formula & system & functional & remark & result \\
\hline
amorphous phase of In-Ga-Zn-O with 2:1:2 cation stoichiometry & O atom (of those within 4 Å) whose 1s level changes most at an O vacancy holding two H (charge 0) & HSE06 ΔSCF on r²SCAN geometries & not checked against measurements; a learned potential made the glass; some sites include a lasting rearrangement of the glass & mean O 1s binding energy of 7 sites minus that of all O atoms in the defect-free film -0.07 eV; lowest O 1s core-level shift among 7 sites, relative to the mean O 1s binding energy of the defect-free film -0.79 eV; O 1s binding energy minus its mean over O atoms in the defect-free film, highest of 7 sites 0.75 eV; 1-standard-deviation spread of the O 1s XPS chemical shift over 7 sites 0.52 eV \\
AlN, layered hexagonal, buckling suppressed by constraint, cation-site dopants Zn (8.33%) and Hf (8.33%) & lattice-matched in plane to wurtzite (0001), biaxially strained by +1%, one SQS supercell (Al₄₀Zn₄Hf₄N₄₈) & DFT (LDA) & the same calculation in HSE06 missed its lab check & computed E_gap (counting any defect levels) 2.05 eV \\
amorphous phase of In-Ga-Zn-O with 3:1:2 cation stoichiometry & O atom (bonded to 3 In and 1 Zn; to 2 In and 1 Zn without the defect; 2.50 Å from the defect) at interstitial H (charge -1; as H on metal; nearest metals In at 1.9 Å, In at 2.0 Å, Zn at 2.3 Å, Zn at 2.8 Å and In at 3.2 Å) & LAK on r²SCAN geometries & such values missed their lab check; a learned potential made the glass; usually not the lowest form at this charge & ¹⁷O C_Q 3.04 MHz \\
the aqueous cleavage of the Si-O bond of Si(OH)2F-OSiH3 (a cluster model of SiO2) by water & 2 further explicit waters, in pure water, associative path & DLPNO-CCSD(T)/CBS//B3LYP-D4 plus ωB97M-V/SMD solvation & this method missed its lab check; the change with temperature is unreliable & log10 of the pseudo-first-order Eyring rate constant per bond in s⁻¹ at 80 °C in pure water 0.2; log10 of the pseudo-first-order Eyring rate constant per bond in s⁻¹ at 160 °C in pure water 0.7 \\
amorphous phase of In-Ga-Zn-O with 1:1:4 cation stoichiometry & O atom (bonded to 1 Ga and 3 Zn; 3.29 Å from the defect) at interstitial H (charge +1; as a hydroxyl; nearest metals Zn at 2.3 Å, Ga at 2.6 Å, Ga at 2.7 Å, In at 2.9 Å and Zn at 2.9 Å) & HSE06 on r²SCAN geometries & such values missed their lab check; a learned potential made the glass & ¹⁷O C_Q -3.35 MHz \\
clean Si(100) surface with the p(2×2) buckled-dimer reconstruction & one impact of a neutral 25 eV Ar atom, impact at θi = 55°, aimed 0.80 Å off the topmost Si and 1.31 Å off Si lying 1.4 Å below the top, slab held at 0 K, depths counted downward from the highest host atom, negative above it & r²SCAN molecular dynamics & one trajectory, not a mean & depth z of the projectile 43.6 fs into the simulation -1.01 Å; depth z of the projectile 72.8 fs into the simulation -1.25 Å; depth z of the projectile 102.1 fs into the simulation -1.89 Å; depth z of the projectile 131 fs into the simulation -2.68 Å; depth z of the projectile 160.1 fs into the simulation -3.59 Å \\
amorphous In-Ga oxide (In:Ga = 1:1) & O atom (neighbours Ga at 1.91 Å (which has 5 O), In at 2.04 Å (5 O), In at 2.13 Å (6 O)), defect-free, quenched sample 6, 1 eV broadening, energy scale calibrated to ZnO's measured peak & LAK with a full core hole on r²SCAN geometries & such values missed their lab check; a learned potential made the glass & rising-edge energy at 0.25 Mb in the O K-edge absorption spectrum 531.34 eV; centroid energy of the O K-edge absorption spectrum between 528 and 548 eV 538.45 eV; position of the 1st of 3 absorption peaks at the O K edge 533.3 eV; energy of the 2nd of 3 maxima in the oxygen K-edge X-ray absorption spectrum 538.6 eV; O K-edge absorption peak energy (3rd of 3 peaks) 543.9 eV \\
gaseous EtNH2 & name: ethylamine & G0W0@ωB97X-D3(BJ)//ωB97X-D3(BJ) & - & BE of occupied level 7 (levels counted from the highest, degeneracies grouped) 17.3 eV \\